DFT results

crystal & symmetry & case & functional & remark & result \\
\hline
isolated neutral Ni–Tl atom pair & - & lowest of the calculated electronic states & scalar-relativistic r2SCAN & - & highest occupied orbital energy (0.8 Å apart) -5.18 eV; highest occupied orbital energy (0.9 Å apart) -5.48 eV; highest occupied orbital energy (1 Å apart) -5.64 eV; highest occupied orbital energy (1.1 Å apart) -5.35 eV; highest occupied orbital energy (1.2 Å apart) -4.32 eV; highest occupied orbital energy (1.3 Å apart) -3.81 eV \\
aqueous cleavage of the Si-O bond of Si(C3H7)(OH)2-OSiH3 (a cluster model of a low-k film or a silane's monolayer) by HF & - & 3 additional explicit water molecules, 1 M etchant, associative mechanism & LC-ωPBE-D3(BJ)/SMD//B3LYP-D4 & this method missed its lab check & Gibbs energy barrier at 25 °C (largest rise from the reactants or any minimum reached first) 68.7 kJ/mol; log10 of the Eyring rate per bond in s⁻¹ (25 °C, 1 mol/L of etchant) 0.8 \\
Si3N4 (amorphous, surface NH2: 4.3 nm⁻², surface NH: 4.3 nm⁻²) & - & etch step (*N)2SiF2 + HF(g) → (*N)SiF3 + *NH (HF breaking the Si-N back bond; once the site has reacted with 1 HF), Si site with initial bond lengths Si-F 1.59, 1.61 Å and Si-N 1.73, 1.75 Å, breaking the 1.73 Å bond, 1.16 nm² cell & transition-state theory on r2SCAN+rVV10 & this method missed its lab check on barriers; its edge-sharing tetrahedra may be unusually reactive; one patch of a glass that a learned potential made; one site of one small amorphous model; the surface is metastable, as it has a lower form & log10 of the rate of crossing the barrier in s⁻¹ (from the gas at 1 Torr, per free site, 25 °C) -10.3; log10 of the rate of crossing the barrier in s⁻¹ (from the gas at 1 Torr, per free site, 250 °C) -4.8; log10 of the rate of crossing the barrier in s⁻¹ (from the gas at 1 Torr, per free site, 600 °C) -1.9; log10 of the rate constant of crossing the barrier in s⁻¹ (from the adsorbed state, 25 °C) -7.9; log10 of the rate constant of crossing the barrier in s⁻¹ (from the adsorbed state, 250 °C) 0.8; log10 of the rate constant of crossing the barrier in s⁻¹ (from the adsorbed state, 600 °C) 5.4 \\
Ir & Fm-3m & under (111)[1-10] shear, all other stress components relaxed & GGA-PBEsol & the same calculation in r2SCAN missed its lab check; in r2SCAN an instability sets in before the peak & ideal shear strength (first peak of the true stress) 23.1 GPa \\
gas-phase dissociation AlH2(OEt) → AlH2 + OEt & - & - & PBE0-D3(BJ)//ωB97X-D3(BJ) & not checked against measurements; a structure keeps a stray imaginary mode & bond dissociation energy at 0 K 4.62 eV \\
gaseous Fe(CO)4(CNMe) & - & name: tetracarbonyl(methyl isocyanide)iron & ωB97X-D3(BJ) & - & zero-point energy 2.255 eV \\
Si(110) covered with hydrogen except at the reacting site & - & band of the Ge-H stretch of GeH bonded to Ge and two Si (one mode per cell) at the reacting site after the step Si2H6(g) → Si2H5* + H* (at two bonded surface atoms (bare Ge and bare Ge)), 1.3 nm² per periodic cell & GGA-PBEsol & the product may have lower forms & harmonic wavenumber 1997 cm-1 \\
clean W(110) & - & trichloro(cyclopentadienyl)hafnium adsorbed on a full inhibitor layer of aniline (bound by aniline → C6H6N* + ½ H2; 2.0 per nm²), in-plane cell area 1.48 nm² & transition-state theory on rev-vdW-DF2//r2SCAN+rVV10 & not checked against measurements; the adsorbed precursor has a lower state, perhaps behind a barrier; with estimated vibrations & Arrhenius activation energy of molecular desorption (250 °C) 0.75 eV; log10 of the rate constant of molecular desorption in s⁻¹ (150 °C) 9.7; log10 of the rate constant of molecular desorption in s⁻¹ (250 °C) 11.4; log10 of the rate constant of molecular desorption in s⁻¹ (350 °C) 12.6 \\
rock-salt MgO with 2 Be for Mg in 16 formula units & - & one quasi-random cell, (001) film at -2% biaxial strain, space group P1, pseudocubic axes a ≤ b & r2SCAN+rVV10 & this method missed its lab check; r2SCAN+rVV10 missed a lab check of how strain shifts anatase's soft mode & soft-mode frequency along a 425 cm-1; soft-mode frequency along b 408 cm-1; soft-mode frequency along c 410 cm-1; soft-mode share of the ionic permittivity along a 0.10; soft-mode share of the ionic permittivity along b 0.17; soft-mode share of the ionic permittivity along c 0.10 \\
a-Si2N2O with NH2, OH and NH surface densities of 1.7, 3.4 and 3.4 nm⁻² & - & reaction O-H* + HfCl4 → O-HfCl3* + HCl at a full inhibitor layer of (dimethylamino)trimethylsilane (bound by SiMe3(NMe2) + H* → SiC3H9* + C2H7N; 2.5 per nm²), in-plane cell area 1.18 nm² & optB88-vdW//r2SCAN+rVV10 & not checked against measurements; from a constrained structure, not a true saddle; its edge-sharing tetrahedra may be unusually reactive; one patch of a glass that a learned potential made; the slab has a lower form & transition-state energy (relative to the separated reactants) 1.65 eV; activation barrier (from the adsorbed state) 2.21 eV; shift of the transition-state energy by the inhibitor (inhibited less uninhibited surface, each at its best site) 2.62 eV \\
CH3CCCCH3* + O* → CH3CCCCH2* + OH* step on the (110) surface of Mo & - & - & RPBE//rev-vdW-DF2 & - & activation barrier from the separately adsorbed reactants 1.57 eV \\
intermetallic Sc2MgGa2 & P4/mbm & DFT-r2SCAN optimised crystal structure & r2SCAN + spin-orbit coupling & - & mean Fermi velocity 3.97 ×10⁵ m/s \\
adsorbate-free CoSi2(111) cut to expose an intact Si-Co-Si sandwich layer & - & O atom (bonded to N, and to Si of the surface) of intact adsorbed NO, 0.91 nm⁻² coverage & RPBE ΔSCF on r2SCAN+rVV10 geometries & not checked against measurements & core-level O 1s binding-energy shift (relative to O bonded to 2 H in gaseous H2O, after adding the adsorbate-free surface's work function) -3.67 eV \\
amorphous SiO2 with 4.1 OH per nm² & - & reaction O-H* + RuCp2 → O-Ru(C5H5)* + CpH (RuCp2 = bis(cyclopentadienyl)ruthenium) at a full inhibitor layer of acetic acid (bound by AcOH + OH* → C2H3O2* + H2O; 3.4 per nm²), 1.45 nm² cell & ωB97M-V//r2SCAN+rVV10 & not checked against measurements; one patch of a glass that a learned potential made; the slab has a lower form & reaction energy (from the separated reactants to the adsorbed products) 1.85 eV \\
vacancy-compensated Sr-doped Pca2₁ ZrO2, Sr on 3.12% of cation sites and vacancies on 1.56% of O sites & - & in-plane cell vectors of the polar phase's (001) plane scaled by 0% biaxial strain, own orientation of lowest energy, one special quasi-random Zr31SrO63 cell & DFT-LDA & not checked against measurements & energy relative to the polar Pca21 film 0.0 meV per formula unit \\
ruthenium boride Ru7B3 & P63mc & DFT-r2SCAN optimised crystal structure & GGA-PBEsol & - & ballistic conductance per area (across the (0001) plane) 0.569 ×10¹⁵ S/m²; ballistic conductance per area (across the (10-10) plane) 0.463 ×10¹⁵ S/m²; ballistic conductance per area (across the (11-20) plane) 0.465 ×10¹⁵ S/m²; ballistic conductance per area (across the (10-11) plane) 0.556 ×10¹⁵ S/m² \\
gaseous Sn(NMe2)2 & - & name: bis(dimethylamido)tin & B2GP-PLYP-D3(BJ)//ωB97X-D3(BJ) & not checked against measurements & adiabatic ionization energy 7.07 eV; vertical electron affinity 0.02 eV; adiabatic electron affinity 0.39 eV; anion vertical detachment energy 0.67 eV \\
TiSi2 & Fddd & free-standing 1.7 nm thick (001) film, with a the shortest axis and c the longest, 8 atomic layers, with 5.1 H atoms/nm² adsorbed in an ordered layer on the top face, 300 K, current along [100] & RPBE on rescaled r2SCAN geometries & not checked against measurements & ballistic conductance per width (Fermi level shifted by -0.2 eV) 12.2 G₀/nm; ballistic conductance per width (Fermi level shifted by -0.1 eV) 11.1 G₀/nm; ballistic conductance per width (Fermi level shifted by +0.1 eV) 11.0 G₀/nm; ballistic conductance per width (Fermi level shifted by +0.2 eV) 11.8 G₀/nm \\
In-Ga-Zn oxide (amorphous, 5:1:3 metal atomic ratio) & - & In atom (bonded to 5 O and 1 H; to 5 O without the defect; 2.29 Å from the defect) at interstitial H (charge -1; as H on metal; nearest metals In at 2.0 Å, In at 2.1 Å, In at 2.3 Å, Zn at 2.8 Å and Ga at 3.4 Å) & LAK on r2SCAN geometries & such values missed their lab check, which had only other elements; a learned potential made the glass; usually not the lowest form at this charge & quadrupole coupling C_Q of ¹¹⁵In -156 MHz \\
gas-phase reaction GeMe3(NHiPr) → GeHMe3 + HN=CMe2 & - & - & ωB97M(2)//PBE0-D3(BJ) & not checked against measurements & reaction enthalpy at 298 K 89.7 kJ/mol \\
HfO2 & Pca21 & interstitial Ti & HSE06 hybrid DFT & a lower state may be missing; this method missed its lab check on levels & zero phonon line (hole capture at charge +2) 3.31 eV; relaxation energy (hole capture at charge +2) 1.24 eV; mean phonon energy (hole capture at charge +2) 62 meV; classical barrier to nonradiative capture (hole capture at charge +2) 0.87 eV; emission peak if radiative (hole capture at charge +2) 2.08 eV; emission width at 300 K (hole capture at charge +2) 0.71 eV \\
gas-phase reaction Sb(NEtMe)3 → SbH(NEtMe)2 + MeN=CHMe & - & - & r2SCAN-D4//PBE0-D3(BJ) & not checked against measurements & activation enthalpy at 298 K (one step) 217.2 kJ/mol \\
B-Ta2O5 & C2/c & Zn on Ta's site & DD-RSH-CAM & - & transition level above valence band (+2/+1) 2.27 eV; transition level below conduction band (+2/+1) 3.38 eV; transition level above valence band (+1/-2) 2.32 eV; transition level below conduction band (+1/-2) 3.34 eV; transition level above valence band (-2/-3) 2.33 eV; transition level below conduction band (-2/-3) 3.32 eV \\
S in place of one Al atom 4.0 Å below the Al-terminated Al3Ta(110) surface & - & - & BEEF-vdW on rescaled rev-vdW-DF2 geometries & the same calculation in rev-vdW-DF2 missed its lab check on pure metals & substitution energy (S taken from gaseous H2S minus H2, Al returned to solid Al) 1.62 eV \\